Computed values

Crystal & Symmetry & System & Theory & Remark & Result \\
\hline
orthorhombic lithium metathiogermanate & #44 & - & DFT-PBEsol & - & lowest ω_opt(Γ) (< 0 if imaginary) 76.92 1/cm; direction-averaged optical dielectric constant 4.900; orientationally averaged refractive index in the long-wavelength limit 2.214 \\
monoclinic Mo4S7Se & #8 & - & PET-MAD-S 1.6+D3(BJ) (machine-learned potential) & - & lowest ω_opt(Γ) (< 0 if imaginary) 30.41 1/cm \\
monoclinic Ag4SiGeTe6 & #8 & - & MACE-MPA-0 (machine-learned potential) & - & lowest ω_opt(Γ) (< 0 if imaginary) 22.21 1/cm \\
cubic arsenic dioxide & #229 & - & HSE06+D3(BJ) & - & lowest ω_opt(Γ) (< 0 if imaginary) 143.0 1/cm \\
CdRh2In & Fm-3m & - & DFT-HSE06 & - & lowest ω_opt(Γ) (< 0 if imaginary) 160.6 1/cm \\
cubic TaRhNi4 & #216 & +1.5% biaxial strain in (001), no Poisson relaxation & DFT-PBEsol & - & lowest ω_opt(Γ) (< 0 if imaginary) 101.9 1/cm \\
tetragonal GeSi2 & #119 & -2% isotropic strain within the (001) plane & DFT-r2SCAN & - & lowest ω_opt(Γ) (< 0 if imaginary) 105.9 1/cm; κ_l,avg (300 K) 82.94 W m-1 K-1; lattice thermal conductivity perpendicular to the c axis at 300 K 87.83 W m-1 K-1; direction-averaged lattice contribution to the thermal conductivity at 300 K with every element isotopically pure 94.97 W m-1 K-1 \\
monoclinic zirconium trisulfide & #11 & +1.5% axial strain in the [100] direction & MACE-MPA-0+D3(BJ) (machine-learned potential) & - & lowest ω_opt(Γ) (< 0 if imaginary) 58.15 1/cm \\
BrF5 & Cmc21 & - & PBEsol+D3(BJ) & - & lowest ω_opt(Γ) (< 0 if imaginary) -58.26 1/cm \\
KNa2BiBr6 & R3 & - & DFT-HSE06 & - & lowest ω_opt(Γ) (< 0 if imaginary) 42.99 1/cm \\
tetragonal Y3Ru2Ni & #123 & - & DFT-PBEsol & - & lowest ω_opt(Γ) (< 0 if imaginary) 66.26 1/cm; phonon-limited in-plane resistivity ρ_ab at 300 K 8.822 μΩ cm; ρ_ph(300 K) along c 5.198 μΩ cm; electron-phonon mass enhancement parameter λ 0.127; electronic mean free path ℓ at 300 K 23.71 nm \\
monoclinic InGeI2Br & #8 & - & DFT-r2SCAN & - & lowest ω_opt(Γ) (< 0 if imaginary) -65.37 1/cm; direction-averaged optical dielectric constant 6.898; orientationally averaged refractive index in the long-wavelength limit 2.626 \\
NbMo3Se8 & P-6m2 & - & HSE06+D3(BJ) & - & lowest ω_opt(Γ) (< 0 if imaginary) 23.88 1/cm \\
tetragonal Ti2CuGe & #123 & +1% biaxial strain in (001), no Poisson relaxation & PET-OMat-S (machine-learned potential) & - & lowest ω_opt(Γ) (< 0 if imaginary) 113.3 1/cm \\
rhombohedral ZnPbF6 & #148 & +2% axial strain in the [1-100] direction & DFT-PBEsol & - & lowest ω_opt(Γ) (< 0 if imaginary) 101.6 1/cm \\
cubic ZnLaScCd & #216 & - & PET-OMat-S (machine-learned potential) & - & lowest ω_opt(Γ) (< 0 if imaginary) 78.87 1/cm \\
hexagonal LiVTe2 & #194 & -1% isotropic strain within the (0001) plane & DFT-HSE06 & - & lowest ω_opt(Γ) (< 0 if imaginary) 35.43 1/cm \\
tetragonal CaIr2Ge2 & #139 & - & DFT-r2SCAN & - & lowest ω_opt(Γ) (< 0 if imaginary) 115.9 1/cm \\
Zn6HfO8 & Fm-3m & - & DFT-r2SCAN & - & lowest ω_opt(Γ) (< 0 if imaginary) 46.11 1/cm; direction-averaged optical dielectric constant 4.527; orientationally averaged refractive index in the long-wavelength limit 2.128; n_e − n_o 0.000 \\
tetragonal LaY4Cd & #123 & - & DFT-PBEsol & - & lowest ω_opt(Γ) (< 0 if imaginary) 53.03 1/cm; phonon-limited in-plane resistivity ρ_ab at 300 K 76.80 μΩ cm; ρ_ph(300 K) along c 221.7 μΩ cm; electron-phonon mass enhancement parameter λ 0.659; electronic mean free path ℓ at 300 K 1.875 nm \\
rhombohedral Ca2SSe & #166 & -1.5% isotropic strain within the (0001) plane & DFT-PBEsol & - & lowest ω_opt(Γ) (< 0 if imaginary) 152.3 1/cm; direction-averaged optical dielectric constant 5.610; κ_l,avg (300 K) 11.30 W m-1 K-1; lattice thermal conductivity perpendicular to the c axis at 300 K 11.41 W m-1 K-1; lattice thermal conductivity κ_L along c at 300 K 11.09 W m-1 K-1; direction-averaged lattice contribution to the thermal conductivity at 300 K with every element isotopically pure 12.05 W m-1 K-1 \\
tetragonal CdSn3Se4 & #123 & +1.5% shear deformation between [100] and [001] & DFT-PBEsol & - & lowest ω_opt(Γ) (< 0 if imaginary) 21.64 1/cm \\
rhombohedral In5N2P2As & #160 & +1.6% isotropic strain within the (0001) plane & DFT-PBEsol & - & lowest ω_opt(Γ) (< 0 if imaginary) 32.69 1/cm \\
orthorhombic LuSBr & #59 & - & rVV10 & - & lowest ω_opt(Γ) (< 0 if imaginary) 50.63 1/cm \\
orthorhombic Al4NAs3 & #38 & +3% biaxial strain in (010), no Poisson relaxation & GFN1-xTB (tight binding) & doubtful: it relaxed to a cell whose proportions differ from the given one's by over 8% & lowest ω_opt(Γ) (< 0 if imaginary) 39.49 1/cm \\
tetragonal Sc3TiIr4 & #123 & - & MACE-MPA-0 (machine-learned potential) & doubtful: it relaxed to a cell whose proportions differ from the given one's by over 8% & lowest ω_opt(Γ) (< 0 if imaginary) 58.23 1/cm \\
rhombohedral Al5N3As2 & #160 & - & PET-OMat-S (machine-learned potential) & - & lowest ω_opt(Γ) (< 0 if imaginary) 21.30 1/cm \\
trigonal HfZrTiS6 & #156 & under uniaxial strain of +1.5% in the [11-20] direction, other dimensions fixed & rVV10 & doubtful: the cells may differ in a second way, such as a distortion that only some of them made, so their differences needn't come from the stated change & lowest ω_opt(Γ) (< 0 if imaginary) -44.65 1/cm \\
delafossite ScCuO2 & R-3m & +1% biaxial strain in the (11-20) plane & DFT-r2SCAN & - & lowest ω_opt(Γ) (< 0 if imaginary) 138.7 1/cm \\
rhombohedral Ti2B & #166 & - & SOGGA & - & lowest ω_opt(Γ) (< 0 if imaginary) 261.3 1/cm \\
trigonal Y3GaAl2N6 & #156 & - & DFT-PBEsol & - & lowest ω_opt(Γ) (< 0 if imaginary) 40.88 1/cm; direction-averaged optical dielectric constant 6.426; orientationally averaged refractive index in the long-wavelength limit 2.535; n_e − n_o -0.125 \\
Sc3ZnC & Pm-3m & - & DFT (LDA) & - & lowest ω_opt(Γ) (< 0 if imaginary) 113.8 1/cm \\